Simulation summary

lattice diffusion of Mg in fcc Rh | GGA-PBEsol (remark: the same calculation in r2SCAN missed its lab check) | diffusion activation energy Q, including any defect formation 3.92 eV